Simulation summary

At the r2SCAN+U level, Ni3MnO4 (I4/mmm) shows a volume of 9.6 Å³/atom.

According to DFT-HSE06, La2O2Te (I4/mmm) has a bulk modulus in HSE06 of 72 GPa, a shear modulus in HSE06 of 36 GPa and a Young's modulus in HSE06 of 93 GPa.

At the r2SCANh level, Mg3ZnO4 (C2/m) shows a calculated band gap of 5.07 eV.

At the DFT-r2SCAN level, MgBeVN3 (Cc) shows a volume of 10.3 Å³/atom.

According to DFT-HSE06, Ag2PtCl6 (Fm-3m) has a calculated least direct gap of 2.69 eV.

According to DFT-r2SCAN, SrMnO4 (I41/amd) has a states at Fermi level of 0.571 per eV per atom.

According to DFT-PBE, CsNbN2 (Fd-3m) has a density of 4.71 g/cm³ and a cohesive energy of 5.37 eV/atom.

According to r2SCAN+rVV10, PdRuF7 (P-1) has an energy of formation of -1.75 eV/atom.